Simulation summary

| Formula | Space group | Case | Method | Remark | Result |
|---|---|---|---|---|---|
| Al₂CuPd | P4/mmm | neutral antisite Cu on the Al sublattice, pure-element reservoirs, 32-atom supercell | HSE06 | doubtful: it includes the strain energy of another functional's geometry | defect formation enthalpy ΔHf 0.34 eV |
| Co₄Ir₅ | I4/mmm | - | PBEsol+DMFT | not the ground state | maximum long-time d-shell magnetic moment in the paramagnetic phase 0.555 μ_B; largest unscreened (instantaneous) d-shell local moment 1.593 μ_B; quasiparticle mass enhancement 1/Z 1.547 |